{"formula": "(111)-oriented PtMo3N surface", "sg": "Pm-3m, no. 221", "xc": "r2SCAN", "work function [eV]": 4.93}
{"formula": "(111)-oriented L12 AgCu3 surface", "xc": "r2SCAN", "work function [eV]": 4.67}
{"formula": "(010)-oriented Au4Cu4K surface", "sg": "Cmmm, no. 65", "xc": "r²SCAN+rVV10", "work function [eV]": 1.75}
{"formula": "(10-12)-oriented Sm2Pr3Ge3 surface", "sg": "P6_3/mcm, no. 193", "xc": "PBEsol", "work function [eV]": 3.21}
{"formula": "(150)-oriented Sc3CO2 surface", "sg": "Immm, no. 71", "xc": "r2SCAN", "work function [eV]": 2.01}
{"formula": "Hf2GaAl", "sg": "P4/mmm", "case": "(211) surface", "xc": "r2SCAN", "work function [eV]": 3.87}
{"formula": "(210)-oriented B20 GaPt surface", "xc": "r2SCAN", "work function [eV]": 4.85}
{"formula": "IrGe2", "sg": "P2/m", "case": "(110) surface", "xc": "r2SCAN", "work function [eV]": 4.71}
{"formula": "(102)-oriented Pd2SrAs2 surface", "sg": "P4/mmm, no. 123", "xc": "r2SCAN", "work function [eV]": 3.93}
{"formula": "Ti2Ir2PtZn", "sg": "C2/m", "case": "(310) surface", "xc": "r2SCAN", "work function [eV]": 4.64}
{"formula": "(01-13)-oriented Bi7Rb6Te14 surface", "sg": "P-3m1, no. 164", "xc": "r²SCAN+rVV10", "work function [eV]": 3.65}
{"formula": "BaCe2O4", "sg": "Cmcm", "case": "(130) surface", "xc": "r2SCAN", "work function [eV]": 2.04}
{"formula": "(100)-oriented AlCu surface", "sg": "Pnma, no. 62", "xc": "r2SCAN", "work function [eV]": 4.06}
{"formula": "(010)-oriented IrVZr surface", "sg": "Amm2, no. 38", "xc": "r2SCAN", "work function [eV]": 3.98}
{"formula": "LaCeN3", "sg": "Cmcm", "case": "(010) surface", "xc": "r2SCAN", "work function [eV]": 3.02}
{"formula": "(0001)-oriented TiSeS surface", "sg": "P-3m1, no. 164", "xc": "r²SCAN+rVV10", "work function [eV]": 5.62}
{"formula": "(001)-oriented GaIrRh2MgGe surface", "sg": "Pnma, no. 62", "xc": "r2SCAN", "work function [eV]": 4.56}
{"formula": "(10-12)-oriented Zr3AlN2 surface", "sg": "P6_3/mmc, no. 194", "xc": "r2SCAN", "work function [eV]": 3.26}
{"formula": "(010)-oriented In8NiSe6 surface", "sg": "Pnnm, no. 58", "case": "without spin polarization", "xc": "r²SCAN+rVV10", "work function [eV]": 4.52}
{"formula": "(01-13)-oriented Zr2Tb4N5 surface", "sg": "P-3m1, no. 164", "xc": "r2SCAN", "work function [eV]": 2.63}
{"formula": "(112)-oriented Ir2ZrHfSb2 surface", "sg": "P-4m2, no. 115", "xc": "r2SCAN", "work function [eV]": 4.10}
{"formula": "(201)-oriented Ni2Y5 surface", "sg": "C2/c, no. 15", "case": "without spin polarization", "xc": "r2SCAN", "work function [eV]": 3.20}
{"formula": "(11-22)-oriented NiAs-type AlAs surface", "sg": "P6_3/mmc, no. 194", "xc": "r2SCAN", "work function [eV]": 5.07}
{"formula": "RbLaIr4Ge2Si2", "sg": "P4/mmm", "case": "(001) surface", "xc": "r2SCAN", "work function [eV]": 1.02}